DFT results

Task: estimate the r²SCAN ΔSCF on r²SCAN+rVV10 geometries result for an F atom (bonded to C) of intact adsorbed CH2F2 on amorphous HfO2 bearing 6.7 OH groups per square nanometer (coverage 0.84 × 10¹⁴ cm⁻²) (remark: its lab check passed, but had no case like this; one small patch, and a learned potential made the glass).
Answer: F 1s BE (vs. E_vac of the adsorbate-free surface, one-point calibration to experiment) 692.62 eV

Task: estimate the PBEsol ΔSCF on r²SCAN+rVV10 geometries result for a surface F atom (bonded to 3 Zn; 1.2 Å below the adsorbate-free surface's top heavy atom; one of 2 alike) beside reacted HBr (split into Br (on Zn) and H (on O)) on fluorinated ZnO(10-10) (wurtzite) with F at 11.9 per nm² (coverage 0.75 × 10¹⁴ cm⁻²) (remark: its lab check passed, but had no case like this; the surface is metastable, as it has a lower form; other products may be lower).
Answer: F 1s BE (vs. E_vac of the adsorbate-free surface, one-point calibration to experiment) 691.18 eV